Simulation summary

Q: What does PBEsol on r²SCAN+rVV10 geometries give for an orthorhombic (Pca2_1) Hf₀.₅Zr₀.₅O₂(001) ferroelectric capacitor with Ti-terminated TiN(111) electrodes at zero bias (8 cation planes thick, ordered alloy, rock-salt TiN strained to fit the film, abrupt single-domain model, polarization counted from cubic fluorite, with 1/2 F added for each outermost cation at its top interface) (remark: not checked against measurements; sensitive to spin; such voltages were far off in lab checks, mostly with the wrong sign)?
A: The Vbi at D = 0 (top electron barrier minus bottom) is 0.09 V.

Q: What does LDA on r²SCAN+rVV10 geometries give for a shorted capacitor of polar (Pca21) HfO2 (001) between Ti-ended TiN(111) electrodes (8 cation planes thick, rock-salt TiN strained to fit the film, abrupt single-domain model, polarization counted from cubic fluorite, with 1/2 O removed and 1/2 F added for each outermost cation at its top interface) (remark: not checked against measurements; such voltages were far off in lab checks, mostly with the wrong sign)?
A: The Vbi at D = 0 (top electron barrier minus bottom) is -0.03 V.

Task: estimate the PBEsol on r²SCAN+rVV10 geometries result for the short-circuited Mo(110)/Pca2_1-Hf₀.₅Zr₀.₅O₂(001)/Mo(110) heterostructure (8 cation planes thick, ordered alloy, bcc Mo strained to fit the film, abrupt single-domain model, polarization counted from cubic fluorite, with Sr in place of all the outermost cations and 1 O removed for each outermost cation at its top interface) (remark: not checked against measurements; such voltages were far off in lab checks, mostly with the wrong sign).
Answer: Vbi at D = 0 (top electron barrier minus bottom) 0.69 V